Relaxed structures from a DFT study of Na on Al's site in AlN (P63mc)

They can include metastable forms and reference structures, such as a clean host or a free molecule. Learned potentials proposed many of the starting structures, and made any amorphous part.

A periodic cell (Al79N80Na, charge -1, net moment 1 μB), relaxed in HSE06:
160
Lattice="-12.4285 0 0 6.2142 -5.3817 9.9579 -1.5536 13.4542 0" pbc="T T T"
Al -12.416 1.835 -0.001
Al -7.751 4.49 0.002
Al -1.567 4.503 -0.001
Al -12.42 7.17 0
Al -9.308 7.152 0.007
Al -1.558 9.78 0.029
Al -4.663 9.87 0.001
Al -6.216 12.566 0.008
Al -3.174 12.6 0.035
N -7.764 -0.901 1.907
N -4.654 -0.895 1.905
N -1.555 -0.895 1.913
N -9.321 1.797 1.908
N -6.213 1.789 1.898
N -3.105 1.795 1.9
N -0.006 1.805 1.911
N -10.877 4.485 1.901
N -7.76 4.486 1.907
N -4.659 4.484 1.896
N -1.56 4.492 1.901
N -9.316 7.165 1.91
N -6.21 7.177 1.898
N -3.111 7.175 1.896
N 0 7.177 1.901
N -10.87 9.855 1.905
N -7.764 9.866 1.899
N -4.658 9.87 1.9
N -1.554 9.862 1.908
N -10.888 -0.905 2.196
Al -10.878 0.892 2.514
Al -7.776 0.89 2.484
Al -4.66 0.898 2.49
Al -1.545 0.904 2.5
Al -9.322 3.583 2.482
Al -6.211 3.58 2.481
Al -3.106 3.589 2.488
Al -0.004 3.591 2.491
Al -10.876 6.275 2.486
Al -7.76 6.277 2.493
Al -4.662 6.277 2.489
Al -1.554 6.282 2.487
Al -9.321 8.969 2.483
Al -6.214 8.97 2.488
Al -3.109 8.968 2.493
Al 0.009 8.974 2.498
Al -10.881 11.66 2.513
Al -7.77 11.664 2.487
Al -4.663 11.662 2.501
Al -1.553 11.659 2.547
N -9.287 -1.815 4.429
N -6.206 -1.791 4.386
N -3.112 -1.791 4.392
N -0.042 -1.819 4.444
N -7.767 0.897 4.392
N -4.659 0.896 4.392
N -1.554 0.897 4.4
N 1.55 0.938 4.43
N -9.322 3.594 4.385
N -6.211 3.58 4.377
N -3.104 3.586 4.384
N -0.007 3.598 4.395
N -7.76 6.28 4.399
N -4.662 6.276 4.386
N -1.554 6.28 4.383
N 1.549 6.278 4.385
N -9.319 8.965 4.379
N -6.211 8.969 4.387
N -3.109 8.964 4.381
N -0.002 8.97 4.398
Al 1.553 -0.898 4.904
Al -7.759 -0.899 4.987
Al -4.661 -0.899 4.986
Al -1.565 -0.897 5.003
Al -9.319 1.799 4.983
Al -6.214 1.789 4.978
Al -3.107 1.794 4.984
Al -0.004 1.804 4.991
Al -7.763 4.474 4.957
Al -4.661 4.478 4.971
Al -1.558 4.49 4.983
Al 1.553 4.485 4.976
Al -9.327 7.179 4.957
Al -6.204 7.181 4.993
Al -3.107 7.176 4.974
Al -0.003 7.176 4.979
Al -7.77 9.869 4.97
Al -4.656 9.868 4.977
Al -1.562 9.854 5.002
Al 1.56 9.86 4.99
N -6.231 -3.579 6.852
N -3.09 -3.58 6.857
N 0.001 -3.598 6.895
N 3.106 -3.596 6.89
N -7.763 -0.891 6.886
N -4.659 -0.901 6.886
N -1.558 -0.892 6.894
N 1.552 -0.898 6.852
N -6.211 1.789 6.88
N -3.106 1.79 6.881
N -0.006 1.802 6.891
N 3.112 1.796 6.884
N -7.765 4.465 6.851
N -4.661 4.463 6.851
N -1.557 4.487 6.883
N 1.556 4.487 6.88
N -9.334 7.183 6.851
N -6.21 7.178 6.903
N -3.094 7.183 6.854
N 0 7.173 6.877
Al 3.102 -1.789 7.448
Al 1.552 0.889 7.447
Al -7.78 6.27 7.372
Al -6.216 -1.797 7.479
Al -3.105 -1.8 7.486
Al 0.005 -1.793 7.454
Al -7.766 0.898 7.47
Al -4.657 0.892 7.472
Al -1.554 0.898 7.478
Al -6.206 3.586 7.461
Al -3.111 3.586 7.479
Al -0.003 3.593 7.473
Al 3.108 3.584 7.461
Al -4.63 6.259 7.485
Al -1.56 6.284 7.478
Al 1.551 6.283 7.46
Al -6.214 9.007 7.488
Al -3.114 8.963 7.476
Al 0 8.966 7.475
Al 3.113 8.974 7.465
N -4.673 -4.231 9.291
N -4.45 6.14 9.289
N 4.369 6.109 9.252
N -1.555 -4.487 9.374
N 1.559 -4.481 9.375
N 4.661 -4.473 9.371
N -3.08 -1.755 9.381
N 0.007 -1.797 9.364
N 3.103 -1.785 9.36
N -6.244 -1.744 9.374
N -4.657 0.895 9.373
N -1.537 0.895 9.375
N 1.55 0.891 9.358
N 4.655 0.913 9.371
N -3.078 3.535 9.375
N -6.208 3.581 9.366
N 0.007 3.59 9.371
N 3.091 3.569 9.365
N -1.511 6.28 9.373
N 1.543 6.281 9.364
Al 1.551 -0.9 9.95
Na -6.235 7.164 9.947
Al -3.122 -3.57 9.953
Al -0.007 -3.593 9.952
Al 3.107 -3.573 9.955
Al -4.66 -0.904 9.954
Al 0.005 1.797 9.953
Al 3.095 1.779 9.954
Al -4.621 4.473 9.953
Al -1.555 4.486 9.952
Al -3.103 7.152 9.952

A periodic cell (Al79N80Na, charge +1, net moment 3 μB), relaxed in HSE06:
160
Lattice="-12.4285 0 0 6.2142 -5.3817 9.9579 -1.5536 13.4542 0" pbc="T T T"
Al -3.118 1.803 -0.001
Al -12.495 1.858 0.034
Al -9.255 1.858 0.033
Al -10.875 4.492 0
Al -7.75 4.5 0.004
Al -4.663 4.483 0.001
Al -1.569 4.501 0
Al -12.429 7.163 -0.001
Al -9.311 7.154 0.005
Al -6.21 7.176 0.003
Al -3.121 7.156 0.004
Al -10.855 9.777 0.03
Al -1.574 9.778 0.031
Al -7.761 9.86 0.003
Al -4.668 9.862 0.003
Al -9.242 12.584 0.034
Al -6.214 12.563 0.005
Al -3.187 12.585 0.034
N -7.763 -0.896 1.908
N -4.66 -0.896 1.9
N -1.557 -0.895 1.908
N -9.317 1.798 1.908
N -6.216 1.789 1.896
N -3.105 1.791 1.897
N -0.004 1.799 1.909
N -10.876 4.483 1.898
N -7.766 4.486 1.905
N -4.66 4.483 1.904
N -1.554 4.485 1.897
N -9.318 7.171 1.906
N -6.213 7.175 1.909
N -3.111 7.172 1.905
N 0 7.178 1.897
N -10.874 9.86 1.906
N -7.766 9.867 1.904
N -4.662 9.868 1.905
N -1.554 9.861 1.906
N -10.875 -0.897 2.079
Al -10.876 0.908 2.515
Al -7.766 0.899 2.506
Al -4.66 0.898 2.492
Al -1.555 0.899 2.506
Al -9.324 3.595 2.495
Al -6.213 3.582 2.484
Al -3.104 3.586 2.487
Al -0.001 3.597 2.5
Al -10.878 6.277 2.486
Al -7.764 6.278 2.495
Al -4.663 6.275 2.494
Al -1.552 6.277 2.486
Al -9.317 8.965 2.492
Al -6.214 8.968 2.493
Al -3.111 8.965 2.491
Al 0 8.967 2.504
Al -10.867 11.655 2.514
Al -7.762 11.66 2.497
Al -4.666 11.661 2.498
Al -1.561 11.655 2.514
N -9.307 -1.802 4.412
N -6.212 -1.787 4.39
N -3.108 -1.787 4.39
N -0.015 -1.803 4.412
N -7.769 0.898 4.397
N -4.66 0.897 4.39
N -1.552 0.898 4.397
N 1.552 0.914 4.412
N -9.326 3.588 4.388
N -6.214 3.579 4.38
N -3.101 3.583 4.384
N -0.001 3.591 4.394
N -7.765 6.279 4.406
N -4.663 6.277 4.405
N -1.55 6.276 4.383
N 1.549 6.276 4.383
N -9.325 8.97 4.383
N -6.214 8.969 4.405
N -3.104 8.97 4.383
N 0 8.97 4.397
Al -7.766 -0.894 4.988
Al -4.66 -0.894 4.981
Al -1.555 -0.894 4.989
Al 1.553 -0.896 4.961
Al -9.322 1.796 4.988
Al -6.213 1.789 4.981
Al -3.106 1.791 4.98
Al -0.002 1.8 4.991
Al -7.768 4.469 4.959
Al -4.659 4.466 4.957
Al -1.554 4.484 4.978
Al 1.552 4.485 4.98
Al -9.334 7.179 4.958
Al -6.213 7.175 4.976
Al -3.095 7.179 4.958
Al 0 7.174 4.976
Al -7.78 9.875 4.961
Al -4.649 9.876 4.961
Al -1.554 9.864 4.988
Al 1.553 9.864 4.988
N -6.231 -3.577 6.856
N -3.09 -3.576 6.856
N 0.001 -3.59 6.887
N 3.105 -3.589 6.886
N -7.77 -0.893 6.884
N -4.66 -0.899 6.882
N -1.551 -0.893 6.884
N 1.553 -0.897 6.872
N -6.213 1.789 6.882
N -3.105 1.787 6.879
N -0.001 1.798 6.887
N 3.107 1.791 6.884
N -7.768 4.463 6.855
N -4.659 4.462 6.853
N -1.555 4.485 6.88
N 1.555 4.486 6.881
N -9.337 7.184 6.854
N -6.213 7.176 6.935
N -3.091 7.184 6.853
N 0 7.176 6.874
Al -7.804 6.256 7.374
Al -4.624 6.254 7.374
Al -6.214 9.013 7.376
Al -6.22 -1.784 7.461
Al -3.1 -1.784 7.463
Al 0.004 -1.791 7.463
Al 3.102 -1.79 7.462
Al -7.77 0.898 7.468
Al -4.658 0.895 7.468
Al -1.55 0.898 7.47
Al 1.551 0.893 7.464
Al -6.214 3.58 7.455
Al -3.101 3.576 7.461
Al 0 3.588 7.471
Al 3.101 3.578 7.463
Al -1.546 6.277 7.458
Al 1.546 6.278 7.458
Al -3.103 8.971 7.458
Al 0 8.968 7.466
Al 3.103 8.972 7.458
N -4.661 -4.154 9.265
N -4.38 6.114 9.263
N 4.38 6.115 9.264
N -1.556 -4.486 9.367
N 1.554 -4.486 9.368
N 4.662 -4.484 9.368
N -6.227 -1.763 9.362
N -3.093 -1.763 9.366
N 0.001 -1.795 9.369
N 3.105 -1.792 9.367
N -4.659 0.9 9.37
N -1.544 0.899 9.372
N 1.547 0.889 9.369
N 4.655 0.905 9.37
N -6.215 3.588 9.365
N -3.088 3.561 9.365
N 0.001 3.586 9.372
N 3.086 3.562 9.367
N -1.532 6.273 9.362
N 1.532 6.274 9.362
Na -6.214 7.179 9.819
Al 0.01 -3.581 9.956

A periodic cell (Al79N80Na, charge +2, net moment 2 μB), relaxed in HSE06:
160
Lattice="-12.4285 0 0 6.2142 -5.3817 9.9579 -1.5536 13.4542 0" pbc="T T T"
Al -9.303 1.812 0.006
Al -6.216 1.793 0.006
Al -3.124 1.812 0.001
Al -10.864 4.461 0.003
Al -7.765 4.485 0.007
Al -4.676 4.463 0.005
Al -12.407 7.071 0.023
Al -3.129 7.072 0.024
Al -9.312 7.166 0.001
Al -6.225 7.168 0.002
Al -10.782 9.898 0.026
Al -7.768 9.873 0
Al -4.753 9.899 0.026
Al -12.351 12.63 0.027
Al -9.308 12.566 0
Al -6.228 12.568 0
Al -3.185 12.631 0.028
N -10.871 -0.895 1.903
N -7.77 -0.903 1.896
N -4.658 -0.901 1.896
N -1.558 -0.894 1.903
N -9.319 1.795 1.905
N -6.213 1.792 1.906
N -3.108 1.794 1.896
N -0.002 1.791 1.896
N -10.872 4.479 1.904
N -7.766 4.485 1.912
N -4.664 4.48 1.905
N -1.554 4.488 1.895
N -9.321 7.177 1.903
N -6.214 7.178 1.904
N -3.106 7.171 1.901
N -0.001 7.17 1.9
N -10.873 9.869 1.902
N -7.767 9.869 1.895
N -4.662 9.87 1.902
N -1.554 9.867 2.186
Al -10.874 0.914 2.494
Al -7.766 0.892 2.485
Al -4.659 0.896 2.487
Al -1.559 0.915 2.498
Al -9.316 3.587 2.496
Al -6.217 3.583 2.496
Al -3.106 3.586 2.486
Al -0.003 3.585 2.485
Al -10.865 6.266 2.49
Al -7.767 6.276 2.494
Al -4.671 6.267 2.491
Al -1.554 6.269 2.506
Al -3.178 8.927 2.542
Al 0.071 8.927 2.541
Al -9.307 8.968 2.495
Al -6.228 8.969 2.495
Al -10.868 11.666 2.508
Al -7.767 11.664 2.492
Al -4.668 11.666 2.509
Al -1.554 11.745 2.543
N -9.324 -1.793 4.396
N -6.213 -1.794 4.388
N -3.105 -1.794 4.395
N -0.002 -1.787 4.415
N -7.768 0.888 4.38
N -4.655 0.891 4.383
N -1.554 0.895 4.39
N 1.548 0.892 4.385
N -9.32 3.588 4.409
N -6.216 3.587 4.409
N -3.103 3.584 4.382
N -0.005 3.584 4.381
N -7.768 6.28 4.408
N -4.654 6.283 4.381
N -1.554 6.279 4.395
N 1.546 6.283 4.381
N -9.323 8.978 4.386
N -6.212 8.978 4.386
N -3.113 8.966 4.415
N 0.005 8.967 4.414
Al -7.764 -0.9 4.981
Al -4.662 -0.898 4.98
Al -1.565 -0.888 4.998
Al 1.562 -0.892 4.995
Al -9.321 1.777 4.957
Al -6.212 1.774 4.955
Al -3.108 1.793 4.976
Al -0.003 1.793 4.978
Al -7.767 4.485 4.973
Al -4.647 4.488 4.956
Al -1.554 4.479 4.975
Al 1.539 4.488 4.956
Al -9.334 7.186 4.959
Al -6.202 7.186 4.96
Al -3.105 7.164 4.996
Al -0.003 7.164 4.995
Al -7.767 9.871 4.98
Al -4.669 9.876 4.996
Al -1.555 9.868 4.997
Al 1.562 9.876 4.995
N -6.213 -3.59 6.879
N -3.102 -3.584 6.885
N -0.001 -3.588 6.886
N 3.103 -3.584 6.884
N -7.768 -0.904 6.88
N -4.658 -0.905 6.878
N -1.553 -0.895 6.888
N 1.55 -0.902 6.884
N -6.212 1.769 6.853
N -3.107 1.793 6.878
N 0 1.794 6.878
N 3.105 1.77 6.854
N -7.768 4.485 6.949
N -4.643 4.494 6.853
N -1.553 4.487 6.873
N 1.536 4.495 6.853
N -9.34 7.188 6.854
N -6.196 7.189 6.855
N -3.105 7.176 6.888
N -0.002 7.177 6.887
Al -7.767 0.887 7.449
Al -6.173 3.561 7.361
Al 3.067 3.562 7.362
Al -7.768 6.328 7.364
Al -6.212 -1.795 7.465
Al -3.104 -1.792 7.473
Al -0.004 -1.796 7.475
Al 3.105 -1.792 7.47
Al -4.653 0.884 7.455
Al -1.553 0.897 7.471
Al 1.545 0.887 7.459
Al -3.098 3.585 7.451
Al -0.009 3.586 7.452
Al -4.656 6.281 7.454
Al -1.554 6.276 7.467
Al 1.549 6.282 7.454
Al -6.208 8.982 7.459
Al -3.106 8.972 7.473
Al -0.003 8.973 7.472
Al 3.102 8.981 7.457
N -5.933 3.422 9.261
N 2.825 3.423 9.261
N -7.769 6.612 9.263
N -4.649 -4.453 9.363
N -1.553 -4.486 9.374
N 1.552 -4.483 9.372
N 4.65 -4.454 9.359
N -6.212 -1.789 9.368
N -3.098 -1.792 9.372
N -0.007 -1.801 9.374
N 3.101 -1.786 9.37
N -4.64 0.872 9.362
N -1.553 0.893 9.372
N 1.531 0.873 9.364
N 4.66 0.897 9.363
N -3.086 3.579 9.358
N -0.021 3.581 9.358
N -4.663 6.278 9.366
N -1.553 6.277 9.368
N 1.555 6.28 9.366
Na 4.661 4.488 9.863
Al -6.215 -3.576 9.957
Al 4.66 -0.913 9.956

A periodic cell (Al79N80Na, charge +1, net moment 3 μB), relaxed in HSE06:
160
Lattice="-12.4285 0 0 6.2142 -5.3817 9.9579 -1.5536 13.4542 0" pbc="T T T"
Al -12.429 1.801 0.001
Al -9.304 1.809 0.005
Al -6.216 1.792 0.001
Al -3.122 1.81 0.001
Al -10.864 4.463 0.005
Al -7.764 4.485 0.003
Al -4.675 4.465 0.004
Al -1.554 4.472 0
Al -12.409 7.086 0.031
Al -3.128 7.087 0.031
Al -9.315 7.169 0.003
Al -6.222 7.171 0.004
Al -10.796 9.893 0.034
Al -7.768 9.872 0.006
Al -4.74 9.895 0.034
Al -12.363 12.621 0.034
Al -6.225 12.567 0
Al -3.174 12.622 0.035
N -10.871 -0.893 1.908
N -7.769 -0.902 1.897
N -4.659 -0.9 1.898
N -1.558 -0.892 1.91
N -9.32 1.795 1.906
N -6.214 1.792 1.904
N -3.107 1.794 1.898
N -0.002 1.792 1.898
N -10.872 4.48 1.906
N -7.766 4.484 1.909
N -4.664 4.481 1.905
N -1.554 4.487 1.898
N -9.32 7.176 1.905
N -6.215 7.177 1.905
N -3.107 7.17 1.906
N 0 7.169 1.906
N -10.871 9.868 1.909
N -7.768 9.867 1.9
N -4.665 9.869 1.909
N -1.554 9.867 2.079
Al -10.877 0.904 2.496
Al -7.767 0.891 2.484
Al -4.658 0.895 2.487
Al -1.555 0.906 2.5
Al -9.318 3.587 2.495
Al -6.216 3.584 2.494
Al -3.106 3.586 2.487
Al -0.003 3.586 2.487
Al -10.871 6.274 2.492
Al -7.767 6.277 2.493
Al -4.665 6.275 2.492
Al -1.554 6.276 2.505
Al -9.316 8.969 2.498
Al -6.219 8.97 2.498
Al -3.115 8.964 2.515
Al 0.007 8.964 2.514
Al -10.873 11.662 2.506
Al -7.767 11.661 2.492
Al -4.662 11.663 2.507
Al -1.554 11.671 2.515
N -9.323 -1.793 4.398
N -6.214 -1.794 4.391
N -3.105 -1.793 4.398
N -0.002 -1.777 4.412
N -7.768 0.888 4.38
N -4.655 0.892 4.384
N -1.555 0.9 4.395
N 1.549 0.897 4.388
N -9.319 3.588 4.406
N -6.216 3.586 4.405
N -3.104 3.585 4.383
N -0.005 3.585 4.384
N -7.768 6.278 4.405
N -4.658 6.279 4.384
N -1.554 6.279 4.397
N 1.55 6.279 4.384
N -9.32 8.976 4.39
N -6.216 8.976 4.39
N -3.122 8.961 4.412
N 0.014 8.961 4.412
Al -7.767 -0.902 4.981
Al -4.66 -0.9 4.981
Al -1.556 -0.891 4.991
Al 1.553 -0.895 4.988
Al -9.322 1.778 4.959
Al -6.212 1.775 4.957
Al -3.108 1.793 4.978
Al -0.002 1.794 4.98
Al -7.767 4.485 4.976
Al -4.648 4.488 4.958
Al -1.554 4.483 4.976
Al 1.54 4.488 4.959
Al -9.333 7.185 4.961
Al -6.203 7.185 4.961
Al -3.107 7.173 4.988
Al -0.001 7.173 4.988
Al -7.767 9.869 4.981
Al -4.662 9.87 4.989
Al -1.555 9.867 4.961
Al 1.555 9.869 4.988
N -6.214 -3.59 6.882
N -3.104 -3.584 6.885
N -0.001 -3.588 6.873
N 3.105 -3.584 6.884
N -7.767 -0.902 6.882
N -4.659 -0.904 6.879
N -1.555 -0.893 6.888
N 1.553 -0.9 6.884
N -6.213 1.771 6.854
N -3.109 1.794 6.881
N 0.001 1.795 6.881
N 3.106 1.772 6.856
N -7.767 4.485 6.936
N -4.644 4.493 6.854
N -1.554 4.485 6.875
N 1.537 4.493 6.855
N -9.339 7.186 6.856
N -6.197 7.187 6.857
N -3.106 7.174 6.887
N -0.002 7.174 6.887
Al -6.177 3.563 7.374
Al 3.071 3.565 7.375
Al -7.768 6.323 7.376
Al -6.212 -1.796 7.468
Al -3.104 -1.793 7.471
Al -0.003 -1.798 7.464
Al 3.104 -1.793 7.469
Al -7.767 0.889 7.456
Al -4.655 0.885 7.461
Al -1.554 0.897 7.471
Al 1.547 0.887 7.464
Al -3.1 3.587 7.458
Al -0.007 3.587 7.459
Al -4.657 6.28 7.458
Al -1.554 6.277 7.466
Al 1.549 6.281 7.458
Al -6.208 8.98 7.463
Al -3.104 8.972 7.463
Al -0.005 8.973 7.462
Al 3.102 8.979 7.461
N -5.934 3.423 9.263
N 2.826 3.424 9.264
N -7.769 6.61 9.265
N -4.647 -4.454 9.366
N -1.552 -4.486 9.37
N 1.551 -4.483 9.368
N 4.648 -4.454 9.363
N -6.213 -1.791 9.37
N -3.098 -1.792 9.372
N -0.007 -1.802 9.369
N 3.102 -1.786 9.37
N -4.642 0.87 9.366
N -1.553 0.895 9.373
N 1.532 0.872 9.367
N 4.66 0.897 9.365
N -3.085 3.582 9.363
N -0.022 3.583 9.363
N -4.663 6.278 9.367
N -1.553 6.277 9.369
N 1.554 6.28 9.368
Na 4.661 4.488 9.819
Al -3.097 7.182 9.957

A periodic cell (Al79N80Na, net moment 2 μB), relaxed in HSE06:
160
Lattice="-12.4285 0 0 6.2142 -5.3817 9.9579 -1.5536 13.4542 0" pbc="T T T"
Al -12.501 1.844 0.032
Al -9.257 1.86 0.036
Al -10.879 4.491 0
Al -9.316 7.156 0.001
Al -3.121 7.16 0.001
Al -10.869 9.779 0.026
Al -7.764 9.86 0
Al -9.245 12.585 0.038
Al -6.211 12.56 0.006
N -7.763 -0.895 1.911
N -4.665 -0.895 1.903
N -1.556 -0.897 1.903
N -9.317 1.801 1.91
N -6.219 1.789 1.894
N -3.107 1.79 1.896
N 0 1.797 1.91
N -10.876 4.484 1.896
N -7.767 4.486 1.896
N -4.662 4.48 1.899
N -1.553 4.482 1.896
N -9.321 7.172 1.898
N -6.213 7.174 1.9
N -3.112 7.166 1.905
N 0 7.177 1.897
N -10.875 9.865 1.904
N -7.769 9.866 1.902
N -4.664 9.867 1.902
N -1.554 9.862 1.901
N -10.856 -0.885 2.135
Al -10.873 0.895 2.534
Al -7.77 0.898 2.508
Al -4.661 0.897 2.489
Al -1.553 0.887 2.494
Al -9.323 3.597 2.497
Al -6.216 3.583 2.482
Al -3.105 3.583 2.482
Al -0.001 3.592 2.498
Al -10.878 6.279 2.486
Al -7.766 6.279 2.488
Al -4.664 6.274 2.489
Al -1.553 6.277 2.483
Al -9.322 8.966 2.489
Al -6.213 8.968 2.487
Al -3.104 8.97 2.476
Al -0.008 8.974 2.493
Al -10.878 11.663 2.533
Al -7.763 11.66 2.497
Al -4.657 11.664 2.484
Al -1.542 11.666 2.497
N -9.292 -1.812 4.431
N -6.211 -1.788 4.39
N -3.111 -1.787 4.384
N -0.022 -1.807 4.414
N -7.77 0.898 4.4
N -4.662 0.899 4.389
N -1.551 0.899 4.394
N 1.554 0.933 4.432
N -9.323 3.593 4.388
N -6.217 3.58 4.375
N -3.102 3.583 4.381
N -0.002 3.595 4.394
N -7.766 6.278 4.388
N -4.665 6.274 4.397
N -1.55 6.275 4.381
N 1.551 6.276 4.381
N -9.324 8.965 4.379
N -6.216 8.968 4.397
N -3.106 8.967 4.376
N 0.001 8.968 4.393
Al 1.554 -0.896 4.931
Al -7.763 -0.896 4.995
Al -4.659 -0.895 4.977
Al -1.554 -0.897 4.98
Al -9.32 1.805 4.998
Al -6.215 1.792 4.981
Al -3.106 1.791 4.976
Al -0.003 1.803 4.994
Al -7.767 4.479 4.971
Al -4.661 4.467 4.954
Al -1.555 4.486 4.976
Al 1.554 4.487 4.984
Al -9.326 7.174 4.969
Al -6.22 7.172 4.979
Al -3.098 7.179 4.951
Al 0.002 7.174 4.974
Al -7.781 9.872 4.958
Al -4.65 9.874 4.951
Al -1.556 9.864 4.98
Al 1.556 9.858 4.992
N -3.092 -3.577 6.849
N -4.66 4.46 6.847
N -3.092 7.182 6.847
N -6.233 -3.578 6.851
N -0.001 -3.594 6.883
N 3.105 -3.595 6.889
N -7.767 -0.892 6.89
N -4.661 -0.899 6.879
N -1.554 -0.892 6.881
N 1.553 -0.898 6.862
N -6.213 1.789 6.88
N -3.108 1.788 6.876
N -0.005 1.8 6.89
N 3.11 1.795 6.89
N -7.765 4.465 6.853
N -1.557 4.484 6.878
N 1.556 4.486 6.883
N -9.334 7.184 6.851
N -6.213 7.175 6.911
N 0 7.173 6.872
Al -4.636 6.257 7.365
Al -6.218 9 7.366
Al -6.219 -1.79 7.462
Al -3.102 -1.787 7.457
Al 0.005 -1.792 7.45
Al 3.1 -1.793 7.455
Al -7.77 0.9 7.473
Al -4.662 0.896 7.467
Al -1.552 0.898 7.467
Al 1.553 0.892 7.457
Al -6.22 3.585 7.46
Al -3.106 3.579 7.459
Al 0.002 3.591 7.473
Al 3.109 3.588 7.48
Al -7.807 6.254 7.478
Al -1.548 6.279 7.456
Al 1.556 6.281 7.472
Al -3.107 8.969 7.452
Al -0.001 8.964 7.465
Al 3.104 8.962 7.464
N -4.371 6.112 9.25
N -4.659 -4.143 9.252
N 4.465 6.163 9.289
N -1.561 -4.485 9.365
N 1.546 -4.487 9.368
N 4.656 -4.489 9.368
N -6.226 -1.771 9.363
N -3.096 -1.763 9.362
N -0.002 -1.797 9.361
N 3.102 -1.798 9.364
N -4.663 0.899 9.368
N -1.548 0.899 9.368
N 1.545 0.882 9.364
N 4.655 0.897 9.372
N 3.083 3.548 9.376
N -6.22 3.583 9.363
N -3.093 3.562 9.363
N -0.003 3.586 9.372
N -1.54 6.274 9.361
N 1.514 6.278 9.369
Na -6.178 7.2 9.893
Al 0.008 -3.582 9.953
Al 3.1 -3.592 9.953
Al -1.537 -0.882 9.955
Al 1.551 -0.902 9.953
Al 4.644 -0.887 9.955
Al -6.223 1.791 9.956
Al 0.005 1.795 9.954
Al 1.554 4.485 9.954
Al 4.629 4.481 9.951
Al 3.094 7.149 9.953

A periodic cell (Al79N80Na, charge -1, net moment 1 μB), relaxed in HSE06:
160
Lattice="-12.4285 0 0 6.2142 -5.3817 9.9579 -1.5536 13.4542 0" pbc="T T T"
Al -12.499 1.843 0.033
Al -9.249 1.842 0.031
Al -10.876 4.488 0
Al -9.314 7.16 0.003
Al -6.213 12.56 0.008
N -7.759 -0.897 1.907
N -4.659 -0.892 1.909
N -1.559 -0.895 1.908
N -9.318 1.799 1.91
N -6.214 1.79 1.895
N -3.104 1.794 1.897
N -0.001 1.8 1.912
N -10.875 4.482 1.898
N -7.764 4.482 1.895
N -4.659 4.48 1.893
N -1.553 4.484 1.894
N -9.318 7.165 1.902
N -6.211 7.173 1.895
N -3.109 7.166 1.899
N 0.002 7.175 1.898
N -10.871 9.863 1.902
N -7.765 9.865 1.902
N -4.661 9.867 1.903
N -1.554 9.864 1.903
N -10.873 -0.879 2.195
Al -10.874 0.899 2.547
Al -7.766 0.887 2.496
Al -4.659 0.898 2.49
Al -1.553 0.888 2.497
Al -9.32 3.593 2.495
Al -6.212 3.582 2.482
Al -3.104 3.586 2.485
Al -0.001 3.594 2.5
Al -10.876 6.279 2.487
Al -7.763 6.278 2.488
Al -4.661 6.274 2.486
Al -1.551 6.28 2.484
Al -9.326 8.969 2.478
Al -6.212 8.967 2.485
Al -3.101 8.969 2.476
Al 0.001 8.979 2.482
Al -10.878 11.664 2.511
Al -7.768 11.663 2.486
Al -4.658 11.664 2.487
Al -1.548 11.664 2.511
N -9.286 -1.814 4.428
N -6.208 -1.789 4.388
N -3.111 -1.788 4.388
N -0.033 -1.814 4.428
N -7.768 0.9 4.397
N -4.659 0.901 4.391
N -1.551 0.901 4.398
N 1.554 0.947 4.444
N -9.32 3.596 4.387
N -6.212 3.582 4.374
N -3.102 3.587 4.381
N -0.003 3.598 4.397
N -7.762 6.277 4.384
N -4.662 6.273 4.383
N -1.551 6.277 4.38
N 1.552 6.275 4.382
N -9.32 8.963 4.375
N -6.213 8.965 4.393
N -3.106 8.963 4.374
N 0.001 8.968 4.39
Al 1.555 -0.897 4.902
Al -7.761 -0.897 4.987
Al -4.659 -0.896 4.976
Al -1.558 -0.897 4.987
Al -9.315 1.808 5
Al -6.213 1.796 4.981
Al -3.106 1.797 4.982
Al -0.005 1.808 5.001
Al -7.762 4.482 4.973
Al -4.66 4.477 4.97
Al -1.557 4.491 4.985
Al 1.556 4.489 4.987
Al -9.322 7.174 4.967
Al -6.212 7.166 4.989
Al -3.105 7.175 4.966
Al 0.001 7.175 4.976
Al -7.777 9.869 4.954
Al -4.649 9.87 4.953
Al -1.557 9.857 4.983
Al 1.559 9.857 4.984
N -6.229 -3.579 6.849
N -3.09 -3.578 6.85
N -9.333 7.184 6.849
N -3.092 7.184 6.848
N 0.002 -3.596 6.885
N 3.107 -3.595 6.885
N -7.763 -0.89 6.886
N -4.659 -0.899 6.88
N -1.555 -0.891 6.886
N 1.554 -0.897 6.851
N -6.21 1.791 6.88
N -3.106 1.792 6.879
N -0.006 1.802 6.895
N 3.114 1.798 6.892
N -7.763 4.466 6.853
N -4.66 4.464 6.85
N -1.556 4.487 6.883
N 1.557 4.486 6.885
N -6.212 7.172 6.898
N 0.001 7.172 6.872
Al 0.008 -1.794 7.445
Al 3.101 -1.792 7.446
Al -6.213 8.986 7.368
Al -6.217 -1.792 7.46
Al -3.102 -1.792 7.46
Al -7.765 0.902 7.473
Al -4.659 0.899 7.469
Al -1.554 0.901 7.473
Al 1.555 0.891 7.451
Al -6.212 3.593 7.469
Al -3.112 3.589 7.48
Al 0 3.596 7.479
Al 3.115 3.593 7.484
Al -7.795 6.26 7.484
Al -4.629 6.258 7.483
Al -1.556 6.283 7.477
Al 1.558 6.283 7.477
Al -3.105 8.96 7.461
Al 0.001 8.961 7.466
Al 3.107 8.961 7.461
N -4.66 -4.14 9.25
N -4.443 6.161 9.286
N 4.446 6.163 9.287
N -1.549 -4.489 9.367
N 1.555 -4.483 9.368
N 4.658 -4.487 9.368
N -6.225 -1.771 9.363
N -3.094 -1.77 9.365
N 0.003 -1.801 9.358
N 3.107 -1.795 9.359
N -4.661 0.893 9.369
N -1.545 0.891 9.371
N 1.549 0.881 9.36
N 4.661 0.899 9.371
N -3.085 3.543 9.374
N 3.086 3.548 9.378
N -6.213 3.585 9.366
N 0.002 3.586 9.374
N -1.512 6.281 9.373
N 1.515 6.282 9.372
Al 1.553 -0.904 9.948
Al -4.638 4.487 9.946
Al 4.641 4.488 9.947
Na -6.212 7.206 9.946
Al 0.007 -3.593 9.95
Al 3.103 -3.59 9.951
Al -1.534 -0.889 9.953
Al 4.648 -0.884 9.953
Al -6.213 1.803 9.956
Al 0.006 1.795 9.95
Al 3.097 1.78 9.955
Al -1.555 4.486 9.952
Al 1.557 4.489 9.953
Al -3.088 7.144 9.953
Al 3.09 7.145 9.953
